According to r2SCAN+rVV10, Br5 Te4 U1 (011) (space group P-1, triclinic) (outermost layer Br, subsurface U) has an outward shift δz of outer Br atoms with respect to mid-slab of -0.05 Å.
At the r2SCAN level, NaCl-type gallium nitride (100) (outermost layer GaN, subsurface GaN) shows an outward shift δz of outer Ga atoms with respect to mid-slab of -0.05 Å and an outward shift δz of outer N atoms with respect to mid-slab of 0.00 Å.
According to r2SCAN+rVV10, the (010) surface plane of CsHg5Cl11 (cesium mercury chloride) (space group C2/m, monoclinic) (outermost layer 2 Cl, subsurface 2 Hg) has an outward shift δz of outer Cl atoms with respect to mid-slab of 0.00 Å.
According to r2SCAN, the (100) surface of Sr2BiV3O11 (space group P-1) (ending in O over O) has an outward shift δz of outer O atoms with respect to mid-slab of -0.13 Å.
At the r2SCAN level, the (10-1) surface plane of Y-Pt-Sn compound Y2PtSn (space group P21/m, monoclinic) (outermost layer Sn, subsurface Y) shows an outward shift δz of outer Sn atoms with respect to mid-slab of 0.01 Å.
At the r2SCAN level, the (01-11) surface plane of Sr3Mg2Cu2As4 (strontium magnesium copper arsenide) (space group P-3m1, trigonal) (outermost layer Sr (out of SrAs), subsurface Cu, As (out of SrAs) and As) shows an outward shift δz of outer Sr atoms with respect to mid-slab of -0.28 Å.
According to r2SCAN, ordered MgSiAs0.5P1.5 (001) (space group C2, monoclinic) (outermost layer a half-occupied layer of As, subsurface Mg) has an outward shift δz of outer As atoms with respect to mid-slab of -0.32 Å.
According to r2SCAN+rVV10, ordered Mg0.5Cd0.5Se0.5S0.5 (11-20) (space group R3m, rhombohedral) (outermost layer MgCdSeS, subsurface MgCdSeS) has an outward shift δz of outer Cd atoms with respect to mid-slab of -0.35 Å, an outward shift δz of outer Se atoms with respect to mid-slab of 0.41 Å, an outward shift δz of outer S atoms with respect to mid-slab of -0.15 Å and an outward shift δz of outer Mg atoms with respect to mid-slab of -0.56 Å.
According to r2SCAN, P1 S1 U1 (100) (space group P4/nmm, tetragonal) (outermost layer a half-occupied layer of P1 S1 U1, subsurface P1 S1 U1) has an outward shift δz of outer P atoms with respect to mid-slab of -0.30 Å, an outward shift δz of outer U atoms with respect to mid-slab of -0.15 Å and an outward shift δz of outer S atoms with respect to mid-slab of 0.03 Å.
According to r2SCAN+rVV10, potassium tritelluride (210) (space group Pnma, orthorhombic) (outermost layer KTe, subsurface Te) has an outward shift δz of outer Te atoms with respect to mid-slab of 0.05 Å and an outward shift δz of outer K atoms with respect to mid-slab of -0.12 Å.
At the r2SCAN level, L12 LuAl3 (110) (outermost layer a half-occupied layer of Al, subsurface LuAl) shows an outward shift δz of outer Al atoms with respect to mid-slab of -0.17 Å.
According to r2SCAN, the (100) surface of BaZrN2 (space group P4/nmm) (ending in BaZrN2 over BaZrN2) has an outward shift δz of outer Ba atoms with respect to mid-slab of -0.09 Å and an outward shift δz of outer Zr atoms with respect to mid-slab of -0.10 Å.
According to r2SCAN, the (10-10) surface plane of Yb3AuIn3Ge2 (ytterbium gold indium germanide) (space group P-62m, hexagonal) (outermost layer Yb, subsurface Ge) has an outward shift δz of outer Yb atoms with respect to mid-slab of -0.16 Å.
According to r2SCAN, the (010) surface of Ag3F8 (space group P21/c) (ending in F over Ag and F) has an outward shift δz of outer F atoms with respect to mid-slab of 0.57 Å.
At the r2SCAN+rVV10 level, ordered MgSnAs0.5P1.5 (100) (space group C2, monoclinic) (outermost layer a half-occupied layer of P, subsurface MgSn) shows an outward shift δz of outer P atoms with respect to mid-slab of 0.06 Å.
According to r2SCAN+rVV10, the (10-10) surface plane of Sr-Ca-Bi compound Sr2CaBi2 (space group P-3m1, trigonal) (outermost layer a half-occupied layer of Ca, subsurface SrBi) has an outward shift δz of outer Ca atoms with respect to mid-slab of -0.53 Å.
According to r2SCAN, Cs3 O12 S3 Yb1 (010) (space group Cc, monoclinic) (outermost layer Cs (out of CsO), subsurface O (out of CsO) and Cs) has an outward shift δz of outer Cs atoms with respect to mid-slab of -0.25 Å.
According to r2SCAN+U, the (100) surface of InMoO4 (space group Cmmm) (ending in O over InMoO2) has an outward shift δz of outer O atoms with respect to mid-slab of 0.08 Å.
At the r2SCAN level, rock-salt silver chloride (311) (space group Fm-3m, cubic) (outermost layer a half-occupied layer of Cl, subsurface Ag) shows an outward shift δz of outer Cl atoms with respect to mid-slab of -0.11 Å.
At the r2SCAN+rVV10 level, the (10-1) surface plane of TlBi2Cl7 (thallium bismuth chloride) (space group P-1, triclinic) (outermost layer Cl, subsurface Cl and 3 Cl) shows an outward shift δz of outer Cl atoms with respect to mid-slab of -0.01 Å.
At the r2SCAN level, the (001) surface plane of ScCu2Si2 (scandium copper silicide) (space group I4/mmm, tetragonal) (outermost layer a half-occupied layer of Sc, subsurface Si) shows an outward shift δz of outer Sc atoms with respect to mid-slab of -0.42 Å.
According to r2SCAN, Ge1 Nd1 Si1 (001) (space group Imma, orthorhombic) (outermost layer Ge, subsurface Nd) has an outward shift δz of outer Ge atoms with respect to mid-slab of -0.27 Å.
According to r2SCAN+rVV10, the (10-11) surface plane of La-Ti-Bi compound La3TiBi5 (space group P63/mcm, hexagonal) (outermost layer a half-occupied layer of TiBi2, subsurface La) has an outward shift δz of outer Bi atoms with respect to mid-slab of -0.02 Å and an outward shift δz of outer Ti atoms with respect to mid-slab of -0.45 Å.
According to r2SCAN+rVV10, the (0001) surface plane of PtTe (platinum telluride) (space group R-3m, rhombohedral) (outermost layer Te, subsurface Pt) has an outward shift δz of outer Te atoms with respect to mid-slab of 0.00 Å.
At the r2SCAN level, the (010) surface plane of pinchite (Hg5O4Cl2) (outermost layer a half-occupied layer of Hg, subsurface Cl) shows an outward shift δz of outer Hg atoms with respect to mid-slab of -0.80 Å.
At the r2SCAN level, the (010) surface of orthorhombic ZnSiN2 (space group Pna21) (ending in N over ZnSi) shows an outward shift δz of outer N atoms with respect to mid-slab of 0.03 Å.
At the r2SCAN level, the (10-10) surface plane of Zr6FeTe2 (zirconium iron telluride) (space group P-62m, hexagonal) (outermost layer Zr, subsurface Te) shows an outward shift δz of outer Zr atoms with respect to mid-slab of -0.39 Å.
According to r2SCAN, scheelite-type lanthanum arsenate (101) (outermost layer La, subsurface O) has an outward shift δz of outer La atoms with respect to mid-slab of -0.27 Å.
At the r2SCAN level, the (110) surface plane of Mg6Sn2Ge (magnesium tin germanide) (space group Immm, orthorhombic) (outermost layer 3 Mg, subsurface Sn2Ge) shows an outward shift δz of outer Mg atoms with respect to mid-slab of -0.24 Å.
According to r2SCAN, the (100) surface plane of Co4SnS8 (cobalt tin sulfide) (space group F-43m, cubic) (outermost layer 2 S, subsurface 2 Co) has an outward shift δz of outer S atoms with respect to mid-slab of 0.01 Å.
At the r2SCAN+U level, Ruddlesden-Popper Sr3Mn2O7 (001) (outermost layer O, subsurface Sr) shows an outward shift δz of outer O atoms with respect to mid-slab of 0.00 Å.
At the r2SCAN level, the (001) surface plane of SrAu2Si2 (strontium gold silicide) (space group I4/mmm, tetragonal) (outermost layer a half-occupied layer of Au, subsurface Si) shows an outward shift δz of outer Au atoms with respect to mid-slab of -0.45 Å.